DFT results

With DFT (PBE), we obtain for Dy3Co6Ga2 [Im-3m] a lattice constant a of 8.867 Å. With DFT (PBEsol), we obtain for BaPbH6 [R-3m] a lattice constant a of 7.219 Å, a lattice constant c of 6.942 Å, a density of 5.574 g/cm³, a mean distance to the nearest neighbour of 2.042 Å, a shortest distance from Ba to its first shell of neighbours of 2.652 Å and a longest distance from Ba to its first shell of neighbours of 2.704 Å. With DFT (PBEsol), we obtain for Sn3Ge2SiN8 [C2/m] ([001] axis strained uniaxially by -1%) a lattice constant a of 10.45 Å, a lattice constant b of 6.033 Å, a lattice constant c of 6.033 Å, a density of 6.788 g/cm³, a mean distance to the nearest neighbour of 1.982 Å and a shortest distance from N to its first shell of neighbours of 1.929 Å. Calculations on TiVSi4 [Amm2] (biaxially strained by +3.6% in the (001) plane) with DFT (PBEsol) yield a lattice constant a of 3.680 Å, a lattice constant b of 3.579 Å, a lattice constant c of 12.70 Å, a density of 4.192 g/cm³, a mean distance to the nearest neighbour of 2.530 Å and a shortest distance from Ti to its first shell of neighbours of 2.621 Å.